Calculations on *SiIN(CH3)2 → *N(CH3)2 + *SiI on the Si-terminated (110) facet of Mo3Si with rev-vdW-DF2 (remark: not checked against measurements) yield a reaction energy (each species adsorbed separately) of 0.28 eV. With r²SCAN, we obtain for N on O's site next to a vacancy of O in InGaZnO4 (P2/m) (Ga and Zn ordered in rows, charge -1, on the O site with 2 Ga at 1.88 to 2.15 Å and 2 Zn at 1.97 Å and the O site with 2 Ga at 1.90 Å and 2 Zn at 1.99 to 2.34 Å) (remark: such values missed their lab check, which had only other elements) an initial-state Ga 2p binding-energy shift from the perfect crystal (one atom 3.6 Å from the defect's centre) of -0.46 eV. Calculations on the dissociative attachment of a free electron to HfH3Cl (gas phase, products HfH3⁻ and Cl) with r2SCAN-D4//ωB97X-D3(BJ) (remark: not checked against measurements; a ground state's spin is unsure) yield a thermochemical threshold energy at 0 K of 5.00 eV. With r²SCAN, we obtain for the Li_i-C_Si associate in alpha-quartz silicon dioxide (charge -1, atom: Li with 3 O at 1.74 to 2.32 Å, part of the defect) a Bader charge of Li (ground state) of 0.86 e. Calculations on an unsupported nanowire of diameter 1.65 nm with its axis along [110], made of molybdenum disilicide (I4/mmm, No. 139) (Mo24Si48 per period, 72 atoms in total) with r²SCAN yield a mean change in bond length on relaxing from the ideal cut of -0.8 % and a largest distance between nuclei across the wire of 15.6 Å. Calculations on the band of the skeletal bend at C bonded to Mo and O (mixed with the skeletal bend at Mo bonded to five C and O; skeletal bend at O bonded to C and Hf; the highest in wavenumber of 3 such; 2 modes per cell) at the reacting site after the step Mo(CO)6 → Mo(CO)5* + CO on OH-covered monoclinic HfO2(-111) (2.3 terminal OH nm⁻², 2.3 bridging OH nm⁻²) (simulation cell of 1.3 nm²) with GGA-PBEsol (remark: such values missed their lab check in r2SCAN+rVV10; the product may have lower forms) yield a harmonic wavenumber (intensity-weighted mean) of 535 cm-1. Calculations on SiF4 on Si(100)-(2×1) bearing a NH2–H pair on every dimer in the same-side (non-alternating) arrangement along the row (adsorbed without dissociation, 0.85/nm²) with ωB97M-V//r2SCAN+rVV10 (remark: not checked against measurements) yield an adsorption energy (negative if bound) of -0.67 eV. With CCSD(T)//ωB97X-D3(BJ), we obtain for the gas-phase ion-pair formation e⁻ + SiMe(CF3) → SiMe⁺ + CF3⁻ + e⁻ (remark: not checked against measurements) a thermochemical threshold energy at 0 K of 8.40 eV. With ωB97M-V//ωB97X-D3(BJ), we obtain for the gas-phase dissociation AlH2(OH) → AlH2 + OH (remark: not checked against measurements) a bond dissociation energy at 0 K of 5.59 eV. Calculations on SiH3(NEt2) adsorbed on Ru(0001), with a quarter layer of O in hcp hollows (2×2) (coverage 0.99 per nm², reacted: split into SiC4H11N (on O and Ru) and 2 × H (on Ru), 2 Si-H bonds opened) with r2SCAN+rVV10 (remark: not checked against measurements; other products may be lower) yield a reactive adsorption energy from the gas (negative if exothermic) of -3.45 eV. With r2SCAN+rVV10, we obtain for a freestanding Hf0.5Zr0.5O2 membrane with (111) faces and 5 cation layers, derived from the polar oIII polymorph (Pca2_1) (polar along c, Hf and Zr ordered in alternate layers, positive face with 3 adsorbed H2O minus 1 H⁺, negative face with 3 adsorbed H2O plus 1 H⁺, all per 45 Å²) (remark: not checked against measurements) a mean bond length of O bound to 3 cations (at the polarization's negative face) of 2.13 Å, a mean Bader charge of O bound to 3 cations (at the polarization's negative face) of -1.33 e, a mean bond length of O bound to 4 cations (at the polarization's negative face) of 2.17 Å, a mean Bader charge of O bound to 4 cations (at the polarization's negative face) of -1.34 e, a mean bond length of OH bound to 1 cation (at the polarization's negative face) of 2.15 Å and a mean Bader charge of OH bound to 1 cation (at the polarization's negative face) of -0.70 e. Calculations on the reaction Ga* + 3 F* + 2 PEt3(g) → Ga vacancy + GaF3(PEt3)2(g) at a top Ga atom (originally bonded to 3 F and 2 O) on fluorinated β-phase Ga2O3(010) with 11.6 F per square nanometre (cell area 1.37 nm²) with HSE06-D3(BJ)//r2SCAN+rVV10 (remark: not checked against measurements; the surface is metastable, as it has a lower form) yield an overall reaction energy per atom removed of 1.69 eV. Calculations on adsorbed BI3 on Mo(321) with detailed balance with unit sticking on RPBE//rev-vdW-DF2 (remark: the same calculation in rev-vdW-DF2 missed its lab check on binding energies; an adsorbate has partly split; some starts fell apart, so it may be short-lived) yield a log10 of the desorption rate constant in s⁻¹ (200 °C) of 8.6, a log10 of the desorption rate constant in s⁻¹ (300 °C) of 9.8 and a log10 of the desorption rate constant in s⁻¹ (400 °C) of 10.7. With PBE0-D3(BJ)//ωB97X-D3(BJ), we obtain for the loss of H⁻ from SbHF2 on gas-phase electron attachment to leave neutral SbF2 (remark: not checked against measurements) a thermochemical threshold energy at 0 K of 2.01 eV. With ωB97X-D3(BJ), we obtain for gaseous VH⁺ (quartet, cation of: vanadium monohydride) a V-H distance of 1.630 Å. With r2SCAN+rVV10, we obtain for Pb-doped m-HfO2 (P21/c), 3.12 cat% Pb, with 1.56% compensating O vacancies (unstressed, disorder represented by a single Hf31PbO63 quasirandom cell) a mean Born effective charge of Pb of 3.34 e, a mean Born effective charge of Hf of 5.15 e and a mean Born effective charge of O of -2.59 e.